Simulation summary

Task: estimate the DFT-HSE06 result for a pair made of a N dopant on an O site and an Al vacancy defect in rhombohedral perovskite LaAlO3 (global-minimum configuration found for each charge state) (remark: rough, as the host's stress is far from linear; it may have changed its form; not checked against measurements).
Answer: change in defect formation energy at -2% biaxial strain in the (001) plane for charge state +2, with the Fermi level at the VBM 322 meV